- hexagonal LiZnSb in P63mc: HSE06 computed bandgap energy 1.0 eV
- Ti6FeN4 in Cmcm: r²SCAN+rVV10 computed bandgap energy 0.0 eV